First-principles data

## lithium aluminum selenide in P-4m2, #115
r2SCAN results
electron band mass: 0.24 m₀

## intermetallic Rb₂K₂CdBi₂ in R-3m, #166
PBEsol results
electron band mass: 0.17 m₀

## barium copper telluride BaCu₂Te₂ in P-3m1, #164
BEEF-vdW results
electron band mass: 0.18 m₀

## barium calcium yttrium oxide BaCaY₄O₈ in F-43m, #216
HSE06 results
electron band mass: 0.46 m₀

## potassium iridium sulfide KIrS₂ in P6₃/mmc, #194
v2-sregTM results
electron band mass: 0.41 m₀

## cesium scandium chloride Cs₂ScCl₅ in P4/mmm, #123
SCAN+rVV10 results
remark: doubtful
electron band mass: 2.56 m₀

## indium aluminum gallium antimonide InAl₂GaSb₄ in I-4, #82
r2SCAN results
remark: doubtful
electron band mass: 0.16 m₀

## lithium bismuth tungsten oxide LiBiW₂O₈ in I-4, #82
PBEsol results
electron band mass: 1.29 m₀

## GeSe₂Zn in R3m, #160
rev-vdW-DF2 results
electron band mass: 0.18 m₀

## PbCd3TeSSe2 in Cm
HLE17 results
electron band mass: 0.40 m₀

## Cd3HgZn2TeSe5 in Cm
PBEsol results
remark: doubtful: the gap is so narrow that the bands may be inverted
electron band mass: 0.03 m₀

## Be₂Cd₂S₃Se in Pm, #6
r2SCAN results
electron band mass: 0.26 m₀

## calcium bismuth sulfide CaBi₂S₄ in C2/m, #12
TASK results
electron band mass: 0.40 m₀

## Mg2Sn2GeO8 in C2
r²SCAN+D3(BJ)-ATM results
electron band mass: 0.32 m₀

## hafnium zirconium tin selenide HfZrSnSe₆ in P312, #149
HSE06+D3(BJ) results
electron band mass: 0.35 m₀

## barium calcium nitride BaCaN₁₂ in Pm, #6
r²SCAN+SOC results
electron band mass: 1.93 m₀

## beryllium magnesium cadmium selenide BeMgCd₂Se₄ in P-42m, #111
r2SCAN results
electron band mass: 0.17 m₀

## GeSe₄Sn₃ in Cm, #8
rVV10 results
remark: doubtful
electron band mass: 0.41 m₀

## AlIn₂PSb₂ in I-4m2, #119
r2SCAN results
electron band mass: 0.06 m₀

## AuCl₂HRb₄ in P2/m, #10
r²SCAN+D3(BJ)-ATM results
remark: doubtful
electron band mass: 0.49 m₀

## Mg2Sc2N2SO in I4/mmm
PBEsol+D3(BJ)-ATM results
electron band mass: 0.24 m₀

## thallium tantalum fluoride TlTaF₆ in R-3m, #166
TASK results
remark: doubtful
electron band mass: 6.12 m₀

## cesium palladium sulfide Cs₂PdS₂ in Immm, #71
MS1 results
remark: doubtful
electron band mass: 1.44 m₀

## Au3NbSe2STe in Cm
revTPSS results
electron band mass: 0.26 m₀